First-principles data

[HSE06] fluorine incorporated in place of oxygen in a low-density amorphous InGaZnO4 network (mass density 4.75 g/cm³), where the removed O had bonds to Ga (1.88 Å), Zn (2.01 Å) and In (2.26 and 2.45 Å) (remark: a learned potential made the glass; not checked against measurements; one site in one model; includes a lasting rearrangement of the glass): Fermi level, counted upwards from the conduction band minimum, at which the ion takes two electrons and parts into a neutral O vacancy and a distant ion (charge +1) = 0.55 eV